Computed values

We ran PBEsol on HSE06 geometries on Bi on Si's site next to Zn on Si's site in diamond cubic Si in Fd-3m (charge 0, spin 1/2, about Cs symmetry, nucleus: Si with 4 Si at 2.36 Å, 3.75 Å from the atom with the most spin, mean of 2 alike) (remark: probably depends on the cell's size; the isotropic part lacks core polarization) and found that its Si-29 contact hyperfine constant is -7.12 MHz and its ²⁹Si anisotropic hyperfine parameter b (with A∥ = a + 2b) is -3.28 MHz.
We ran LAK on r²SCAN geometries on an O atom (bonded to 3 Ga; 2.77 Å from the defect) at an O vacancy holding one H (charge +1; as H on metal; the missing O was bonded to 2 Ga and 1 Zn; nearest metals Zn at 1.9 Å, Ga at 2.0 Å, Ga at 2.5 Å, Ga at 3.1 Å and Ga at 3.2 Å) in amorphous gallium-zinc oxide (2:1 Ga:Zn) (remark: such values missed their lab check; a learned potential made the glass) and found that its ¹⁷O quadrupolar coupling constant C_Q is 6.21 MHz.
When V_O–N complex near the a-Al$_2$O$_3$/a-InGaZnO$_4$ interface (in the amorphous Al$_2$O$_3$, 2.0 Å away from interface 2) is calculated with TASK (remark: one site in one model; a metastable level in HSE06; the passivant doesn't stay bonded at the defect; includes a wider rearrangement of the stack; an unsure charge correction; its depth differs with its charge; the same calculation in HSE06 missed its lab check), the (+4/+3) charge transition level above the VBM of amorphous InGaZnO$_4$ is 1.51 eV.
We ran rev-vdW-DF2 on an adlayer of acac on Al-terminated NiAl(100) (1.49 nm² cell, acac: acetylacetonate) and found that its Φ at 0.7 adsorbates per nm² is 4.11 eV, its average Bader charge per adsorbate at a coverage of 0.7 nm⁻² is -3.78 e, its Φ at 1.3 adsorbates per nm² is 3.71 eV, its average Bader charge per adsorbate at a coverage of 1.3 nm⁻² is -2.39 e, its Φ at 2.0 adsorbates per nm² is 3.58 eV and its average Bader charge per adsorbate at a coverage of 2.0 nm⁻² is -2.37 e.